First-principles data

Al₅GaS₆ [Cm, monoclinic] / HSE06+D3(BJ) (remark: doubtful: it includes the strain energy of another functional's geometry) / mixing enthalpy with respect to C2/m GaS and C2/m AlS: 1.553 meV atom⁻¹
AlGa₂S₃ [Cm, monoclinic] / PBEsol+D3(BJ) (remark: doubtful: it includes the strain energy of another functional's geometry) / mixing enthalpy with respect to C2/m GaS and C2/m AlS: -5.861 meV atom⁻¹